Simulation summary

| compound | symmetry | case | theory | result | experiment |
|---|---|---|---|---|---|
| dimanganese nitride | P-31m, no. 162 | parallel spin configuration | AM05 | largest local magnetic moment (spin contribution) 1.571 μ_B | Mn2N (orthorhombic, Pbcn): ordered moment = 1.6 μB (for Mn, 120 K) |
| CoNi3Al2 | Pmmm, no. 47 | ↑↑↓ | AM05 | largest local magnetic moment (spin contribution) 1.500 μ_B; E − E(parallel-spin start) -3.788 meV per Co atom | - |
| LiMgFeO3 | Imm2, no. 44 | - | rSCAN | largest local magnetic moment (spin contribution) 4.034 μ_B | - |
| wurtz-kesterite Ag2FeSiS4 | - | uudd state | GAM | largest local magnetic moment (spin contribution) 3.280 μ_B; ΔE vs. the FM-start solution 0.266 meV per Fe atom | - |
| C14H24N2NiO15P4 | C2/c, no. 15 | at 0.5 GPa | HSE06 | largest local magnetic moment (spin contribution) 1.718 μ_B | - |
| CeLuK2F8 | P4/mmm | - | r²SCAN | largest local magnetic moment (spin contribution) 0.950 μ_B | - |
| Pr2Ti2O5S2 | I4/mmm, no. 139 | - | r²SCAN | largest local magnetic moment (spin contribution) 1.837 μ_B | - |
| manganese monoxide | Cm, no. 8 | at 4 GPa | HSE06 | largest local magnetic moment (spin contribution) 4.429 μ_B | MnO (Fm-3m) at ambient pressure: ordered moment = 5 μB (for Mn, neutron diffraction) |
| OsTe2Br12 | C2/m | - | r2SCAN+rVV10 | largest local magnetic moment (spin contribution) 1.333 μ_B | - |
| Sr2VO3 | C2/m | - | HISS | largest local magnetic moment (spin contribution) 2.481 μ_B | - |
| MnGeO2 | Cmc2_1, no. 36 | biaxially strained by -2% in the (010) plane | SCAN+rVV10 | largest local magnetic moment (spin contribution) 4.361 μ_B | - |
| RhSeSO8 | Cm | - | r2SCAN0 | largest local magnetic moment (spin contribution) 0.560 μ_B | - |